Simulation summary

ScCo3B2 (scandium cobalt boride) [P6/mmm, hexagonal] was studied in r2SCAN+SOC, where its Sc orbital moment for magnetization along the c axis equals -0.001 μ_B, its Co orbital moment for magnetization along the c axis equals 0.018 μ_B and its orbital magnetic moment of scandium with spins along [120] equals -0.002 μ_B. Within r2SCAN with HSE06 band edges, a substitutional cobalt impurity at the lutetium site (CoLu) in Lu2Ge2O7 [P-1, triclinic] (2i site at (0.23, 0.45, 0.24), under the growth conditions most favorable for the defect) (remark: further charges may be stable) is found to have a formation energy at the VBM for charge state +2 of 0.81 eV. Free holes in ZrAs2 (zirconium arsenide) [Pnma, orthorhombic] was studied in r2SCAN+SOC (remark: The undoped crystal's own electrons and holes change the coefficient by 10 μV/K or more up to 10²⁰ per cm³ at 300 K, up to 10²¹ at 600 K and up to 10²¹ at 900 K, and the second set's often at heavier doping and lower temperature too. Those values, of which some even have their sign reversed, hang on the overlap, and on giving electrons and holes the same relaxation time. r2SCAN can close a real gap. HSE06 gives these bands no gap), where its 900 K Seebeck coefficient when doped to 1e+18 carriers per cubic centimeter equals -11 μV K⁻¹ and its 900 K Seebeck coefficient when doped to 1e+20 carriers per cubic centimeter equals -7 μV K⁻¹. Within r²SCAN, HfFePt2 intermetallic [I4/mmm, tetragonal] is found to have an EFG V_zz (Pt) of 1.92 ×10²¹ V/m² and an EFG asymmetry (Pt) of 0.00. YRuIr2B (yttrium ruthenium iridium boride) [P4/mmm, tetragonal] was studied in r²SCAN, where its EFG V_zz (Ru) equals -4.48 ×10²¹ V/m², its modulus of the ruthenium nuclear quadrupole coupling e²Qq/h equals 49.8 MHz and its highest-frequency Ru NQR line equals 14.9 MHz. Within r2SCAN shifted to the HSE06 gap, CaIr(BO3)2 [R-3, rhombohedral] is found to have an optical constant n at 589 nm of 1.92. Within r2SCAN+rVV10, MnInAlSe4 (manganese indium aluminum selenide) [I-4, tetragonal] is found to have a single-axis rms displacement u_rms (Mn, 298 K) of 0.124 angstrom, a single-axis rms displacement u_rms (In, 298 K) of 0.116 angstrom, a single-axis rms displacement u_rms (Al, 298 K) of 0.115 angstrom and a single-axis rms displacement u_rms (Se, 298 K) of 0.116 angstrom. chromium(110)/B-ended titanium diboride (0001) (aluminium diboride type) was studied in r2SCAN+rVV10, where its wetting angle equals 34 deg. Fe3CoPt12 intermetallic [P4/mmm, tetragonal] was studied in r²SCAN, where its EFG asymmetry (Co) equals 0.16. Within r²SCAN, SrPdPtIn [R3m] is found to have a fraction of daylight transmitted by a 10-nm-thick film of 43 %. Within r2SCAN with HSE06 band edges, antisite calcium on the zinc sublattice (CaZn) in Ca2ZnO3 (calcium zinc oxide) [Cmc21, orthorhombic] (Δμ at the growth limit of lowest defect ΔH_f) is found to have a formation energy with the Fermi level at midgap of 0.49 eV. CeYCu2O2Se2 [P4mm, tetragonal] was studied in r²SCAN, where its EFG V_zz (Y) equals 8.91 ×10²¹ V/m², its EFG asymmetry (Y) equals 0.06, its EFG V_zz (Cu) equals 0.66 ×10²¹ V/m², its EFG asymmetry (Cu) equals 0.09, its modulus of the copper nuclear quadrupole coupling e²Qq/h equals 3.53 MHz and its highest-frequency Cu NQR line equals 1.77 MHz. C14H14CdCl2N2O [P-1, triclinic] was studied in r2SCAN+rVV10 shifted to the HSE06 gap, where its theoretical onset energy in excess of the band gap E_g equals 0.14 eV. GdAu intermetallic [Cmcm, orthorhombic] was studied in r²SCAN, where its modulus of the gold nuclear quadrupole coupling e²Qq/h equals 251 MHz and its highest-frequency Au NQR line equals 126 MHz. Within r²SCAN, Mg8RuIr2 intermetallic [Immm, orthorhombic] is found to have an EFG V_zz (Ir) of -16.7 ×10²¹ V/m² and an EFG asymmetry (Ir) of 0.38. C10H16Cl5Cu3N4Se2 [C2/c, monoclinic] was studied in r2SCAN+rVV10 shifted to the HSE06 gap, where its direct absorption coefficient at 589 nm equals 23 per μm.